First-principles data

DFT-PBEsol run on Fe2KAs2 (I4/mmm) finished: calculated energy band gap = 0.00 eV; vs experiment: band gap = 0 eV (a metal, no gap)
r²SCAN+rVV10 run on Ta2AgNaCs4S8 (F222) (remark: doubtful: it includes the strain energy of another functional's geometry) finished: excess enthalpy over a mechanical mixture of Fddd Cs2AgTaS4 and Fddd Cs2NaTaS4 = 10.96 meV atom⁻¹
BLYP+D3 run on CsSbO2 (C2/c) (remark: doubtful: it relaxed to a cell whose proportions differ from the given one's by over 8%) finished: formation energy from the elements = -1.68 eV atom⁻¹
DFT-r2SCAN run on tetragonal Mn2As (P4/nmm) finished: electronic density of states near the Fermi level (within about 0.4 eV) = 0.575 states/eV per atom, electron spin polarization in an energy window around EF = -12.59 %, maximum local spin moment = 3.956 μ_B; vs experiment: ordered moment = 3.5 μB (Cu2Sb (C38) type, for Mn, 298 K, B site, neutron diffraction)
SCAN run on Y2CH2 (P-3m1), N atom occupying a C lattice site, on 1 of 6 sublattice sites (remark: doubtful: it includes the strain energy of another functional's geometry) finished: substitutional energy = -3.09 eV
MACE-MPA-0 (machine-learned potential) run on Fe4LaP12 (Im-3), neutral vacant P site, 34-atom simulation cell, with respect to the elemental phases finished: E_form = 2.86 eV
DFT-HSE06 run on Ge2SiH, 2D form, Br substituted for the outermost H atoms finished: calculated direct gap Eg,dir = 1.442 eV
MACE-MPA-0 (machine-learned potential) run on Rh2Cu (I4/mcm), (101) surface, 7.3 Å film finished: γ_surf = 1.17 J/m²
DFT (LDA) run on K2ClI (R-3m) finished: lattice constant a = 4.521 Å, lattice parameter c = 22.40 Å, ρ_calc = 3.022 g/cm³, ⟨dNN⟩ = 3.147 Å, shortest nearest-neighbor distance = 3.079 Å
DFT-r2SCAN run on B2 AlPd (Pm-3m), (110) slab, 12.9 Å thin film (remark: doubtful: it includes the strain energy of another functional's geometry) finished: γ_surf = 1.29 J/m²
DFT-PBEsol run on ZrHfCN (R3m), Mo atom occupying a Hf lattice site, on 1 of 7 sublattice sites finished: electronic density of states near the Fermi level (within about 0.4 eV) = 0.230 states/eV per atom
BLYP run on GeSiCSn (R3m) finished: electronic density of states near the Fermi level (within about 0.2 eV) = 0.029 states/eV per atom